Simulation summary

Q: What does PBEsol give for the (100) facet of tetragonal manganese niobium oxide (MnNb$_2$O$_3$) (space group P4/mmm)?
A: The surface energy is 1.35 J/m².

Task: estimate the r2SCAN result for tetragonal strontium cobalt silicide (Sr$_3$Co$_8$Si$_4$) (space group I4/mmm).
Answer: formation energy -0.29 eV per atom

Task: estimate the vdW-DF3-opt2 result for monoclinic Li$_2$(NH$_3$)Te (space group P2$_1$/c).
Answer: volume 13.8 Å³ per atom

Task: estimate the r2SCAN result for monoclinic copper germanide (Cu$_7$Ge$_2$) (space group C2/m).
Answer: volume 12.2 Å³ per atom